* KBa₂IO₆ (Fm3̄m): HSE06 theoretical bandgap 4.97 eV
* Tl3BS3 (P21/m): DD-RSH-CAM with spin-orbit coupling theoretical bandgap 1.50 eV